Ni3ZnB (space group P63/mmc) by DFT-r2SCAN -> Re(ε) at 633 nm -8.5, imaginary permittivity ε″ at 633 nm 11
Co7Ni (space group Fm-3m) by DFT-r2SCAN -> Re(ε) at 633 nm -9.5, imaginary permittivity ε″ at 633 nm 20
La2RhAuC (space group P4/mmm, no. 123) by DFT-r2SCAN -> Re(ε) at 633 nm 0.65, imaginary permittivity ε″ at 633 nm 17
SrMgCu10 (space group Pmmm, no. 47) by DFT-r2SCAN -> Re(ε) at 633 nm -12, imaginary permittivity ε″ at 633 nm 11